Calculated properties

* BuOH adsorbed on amorphous SiO2 with 4.1 Si-CH3 per nm², coverage 0.69 per nm², intact: RPBE-D3//r²SCAN+rVV10 (remark: not checked against measurements; one small patch, and a learned potential made the glass) adsorption energy E_ads (negative = exothermic) -0.61 eV